DFT results

According to rMS-RPBEl, monoclinic WP$_4$ (001) (C2/c) (5.4 Å thick layer) has an electron work function of 4.99 eV.
At the GGA-PBEsol level, Cs3AgAuI (C2/c) shows a mixing energy relative to Cs$_3$Au$_2$I and Cs$_3$Ag$_2$I in the C2/c structure of 0.676 meV atom⁻¹.